formula; symmetry; theory; volume [Å³ per atom]
Ni2PdFeMn2; P4mm; DFT-r2SCAN; 13
PbSiGe6; I-4; GFN1-xTB (tight binding); 26
Ti5Hf3C2N4; P1; DFT-r2SCAN; 12
CsFrH2O2; Cm; PET-MAD-S 1.6 (machine-learned potential); 19
SnPdNi5Sr2; Cm; DFT-r2SCAN; 18
CdBeSeTe; P3m1; MS1; 26
Al3SbAs2; Cmcm; DFT-PBEsol; 20
CdCu2GeS2Te2; P1; DFT-PBEsol; 23